Simulation summary

When the complex formed by Si-site Sn and O-site N in alpha-quartz silica (space group P3_221) (ground-state structure at each charge state q) is calculated with r2SCAN (remark: the supercell may bias an open shell's anisotropy; not checked against measurements), the lowest principal value of the elastic dipole (positive if it expands the crystal) (charge 0) is 0.3 eV, the middle principal value of the elastic dipole (positive if it expands the crystal) (charge 0) is 4.1 eV and the highest principal value of the elastic dipole (positive if it expands the crystal) (charge 0) is 7.3 eV.

We ran r2SCAN on an O atom (bonded to 4 Ga; 2.57 Å from the defect) at interstitial H (charge -1; as H on metal; nearest metals Ga at 1.7 Å, Ga at 1.8 Å, Zn at 2.7 Å, Zn at 3.0 Å and Ga at 3.1 Å) in amorphous Ga-Zn oxide (Ga:Zn = 2:1) (remark: such values missed their lab check; a learned potential made the glass; usually not the lowest form at this charge) and found that its quadrupole coupling C_Q of ¹⁷O is 3.04 MHz and its field-gradient asymmetry η is 0.54.

When the gas-phase reaction Mo(MeCp)(CO)(NO) + Si(OH)(OSiH3)3 → MoH(OSi(OSiH3)3)(MeCp)(CO)(NO) (second reactant: a molecular model of a lone silanol; surface modeled: silica) is calculated with PW6B95-D3(BJ)//ωB97X-D3(BJ) (remark: not checked against measurements; the path may end in a higher isomer of the product), the reaction enthalpy at 298 K is -121.0 kJ/mol.

When the dissociation of adsorbed CH3N(CH3)CH2CHN(CH3)CH3 into adsorbed CH3N(CH3)CHCH2 and N(CH3)2 on Ni/Si-terminated NiSi(010) (lattice parameters b < a < c) is calculated with harmonic transition-state theory on optB88-vdW//rev-vdW-DF2 (remark: the same calculation in rev-vdW-DF2 missed its lab check on barriers), the log10 of the forward rate constant in s⁻¹ (200 °C) is 1.8, the log10 of the forward rate constant in s⁻¹ (300 °C) is 4.0, the log10 of the forward rate constant in s⁻¹ (400 °C) is 5.6 and the log10 of the backward rate constant in s⁻¹ (300 °C, per site at unit coverages) is -4.9.

We ran PBEsol on HSE06 geometries on the complex formed by Al-site Ga and O-site Cl in alpha-alumina (charge 0, spin 1/2, about C1 symmetry, nucleus: Ga with 3 O at 1.90 to 2.03 Å and 1 Cl at 2.43 Å, part of the defect and with the most spin) (remark: this charge is never the stable one; the isotropic part lacks core polarization) and found that its isotropic ⁶⁹Ga hyperfine coupling a is 7799 MHz and its axial ⁶⁹Ga hyperfine coupling b (A∥ = a + 2b) is 4.18 MHz.

We ran r2SCAN on rescaled PBEsol geometries on a freestanding 3 nm thick membrane with (111) surface orientation, made of nickel (Ni) (space group Fm-3m) (conduction along [10-1] at 300 K, 15 atomic planes thick) (remark: not checked against measurements) and found that its ballistic conductance per width (Fermi level shifted by -0.2 eV) is 55.8 G₀/nm, its ballistic conductance per width (Fermi level shifted by -0.1 eV) is 56.8 G₀/nm, its ballistic conductance per width (Fermi level shifted by +0.1 eV) is 60.9 G₀/nm and its ballistic conductance per width (Fermi level shifted by +0.2 eV) is 60.3 G₀/nm.

We ran HSE06 on the complex formed by Ga-site Mn and N-site F in wurtzite gallium nitride (space group P6_3mc) (charge -1, spin 5/2, about C1 symmetry, nucleus: F with 2 Ga at 1.88 to 2.13 Å and 1 Mn at 2.09 Å, part of the defect, 2.09 Å from the atom with the most spin) and found that its net spin on the atom (in its Voronoi cell) is 0.060 electrons, its net s spin on the atom (in its PAW sphere) is 0.004 electrons and its net p spin on the atom (in its PAW sphere) is 0.019 electrons.

When a shorted capacitor of tetragonal (P4mm) BaTiO3 (001) on SrO-ended SrRuO3(001) and under Ir(001) (17 cation planes thick, ending in TiO2, cubic perovskite SrRuO3 and fcc Ir strained to fit the film, abrupt single-domain model, polarized away from the top interface, reached by spontaneous reversal from the opposite polarity) is calculated with TASK on r2SCAN+rVV10 geometries (remark: not checked against measurements; sensitive to spin; a band edge is near the Fermi level in r2SCAN+rVV10, so carriers may spill into the film), the out-of-plane electric field in the film (negative if it opposes the polarization) is -0.9 MV/cm.

We ran r2SCAN on PBEsol geometries on disorder due to antisite defects in Al3Ru2 (space group I4/mmm) (long-range order parameter S = 0.90 (S = 1 fully ordered, S = 0 fully random), ferromagnetic starting moments) (remark: some moments ended antiparallel, which may not be the lowest order; this functional tends to overestimate metals' moments; relaxed without spin) and found that its mean size of an atom's magnetic moment is 0.02 μB and its largest size of an atom's magnetic moment is 1.58 μB.

When Ti diffusion along the Σ3 (110) twist grain boundary in bcc Mo is calculated with PBEsol (remark: the same calculation in r2SCAN missed its lab check), the energy of the substitutional Ti above the most stable state of Ti there is 0.00 eV and the energy of the pair of substitutional Ti and a vacancy on Mo sites above the most stable state of Ti there is 2.67 eV.

We ran PBEsol ΔSCF on HSE06 geometries on an Al atom (bonded to 4 O at 1.79 to 1.94 Å and 1 Al at 2.46 Å; 1.5 Å from the defect's centre; 2.4 Å into the amorphous Al2O3 from the interface at the Ga face (0001) of Al0.25Ga0.75N) at an O vacancy (charge 0; 2.7 Å into the amorphous Al2O3 from the interface at the Ga face (0001) of Al0.25Ga0.75N) in a stack of Al2O3/Al0.25Ga0.75N(0001) stack (remark: atoms' shifts narrowly missed their lab check; one small model of the interface; the glass has partly ordered; atoms move off their sites; the frozen core made Al's shifts 12% off in test molecules; includes this model's interface dipole) and found that its core-level Al 2p binding-energy shift (relative to the mean line inside the Al0.25Ga0.75N without the defect) is -0.08 eV, its initial-state part of the Al 2p shift (relative to the mean line inside the Al0.25Ga0.75N without the defect) is -0.23 eV and its final-state (screening) part of the Al 2p shift (relative to the mean line inside the Al0.25Ga0.75N without the defect) is 0.15 eV.

We ran LAK on r2SCAN geometries on an O atom (of a hydroxyl; neighbours In at 2.19 Å (which has 5 O), In at 2.27 Å (6 O), In at 2.29 Å (6 O); H at 0.987 Å; 0.99 Å from the defect) at interstitial H (charge +1; as a hydroxyl; nearest metals In at 2.6 Å, In at 2.7 Å, In at 2.8 Å, Zn at 3.0 Å and In at 3.1 Å) in amorphous In-Zn oxide (In:Zn = 1:1) (remark: such values missed their lab check; a learned potential made the glass) and found that its quadrupole coupling C_Q of ¹⁷O is -5.41 MHz and its field-gradient asymmetry η is 0.40.

We ran HSE06//r2SCAN+rVV10 on a rearranged form of bare monoclinic ZrO2(001), after adsorbing 2.8 HBr per nm² (1.07 nm² cell) (remark: a rebuilt layer, which a real surface needn't reach) and found that its highest occupied level of the slab's upper half (relative to vacuum) is -7.86 eV and its lowest unoccupied level of the slab's upper half (relative to vacuum) is -3.18 eV.

We ran r2SCAN on PBEsol geometries on interstitial Ag at the 1/2⟨110⟩ edge dislocation in Ag (space group Fm-3m) (Burgers vector 1/2⟨110⟩, line along ⟨112⟩, glide plane (111), one defect per 9.9 Å of line) (remark: this method missed its lab check; may not be converged with the cell's size) and found that its binding energy to the dislocation (positive if they attract) is 1.69 eV.

We ran RPBE//r2SCAN+rVV10 on the etch step *OH + *OH → *O + H2O(g) (H2O forming from OH and a neighbouring OH; once the site has reacted with 2 HCl) on bare (110) surface of rutile SnO2 (supercell cross-section 1.29 nm²) (remark: not checked against measurements; a better way to the gas may need less; sensitive to the slab's thickness) and found that its desorption energy of the gaseous product is 1.15 eV.

We ran r2SCAN+rVV10 on the reaction Si2H5* → SiH2* + SiH3* (decomposition of an adsorbed fragment; the group's SiH3 moves to a surface Ge atom that is three or more bonds from its site, and its Si atom bonds to a surface Ge atom that is two bonds from its site) at the two atoms of one dimer (Ge-Si2H5 and Ge-H) on otherwise clean Ge(001)-2×1 (2.56 nm² cell) (remark: other bonds change too; the reference surface relaxed to a lower form) and found that its Si-Ge distance at the transition state (a bond that the reaction forms, shorter of two) is 2.52 Å, its Si-Ge distance at the transition state (a bond that the reaction forms, longer of two) is 3.04 Å, its Si-Si distance at the transition state (a bond that the reaction breaks) is 3.29 Å and its lower bound on the transition state's imaginary frequency is 115 cm-1.